epsilon-FeSi (space group P213), (001) surface, 15.6 Å film by PET-OMat-S (machine-learned potential) -> surface formation energy 2.22 J m-2
Cd<sub>2</sub>HgS<sub>2</sub>Se (space group Cm) by r2SCAN -> E<sub>form</sub> -0.61 eV/atom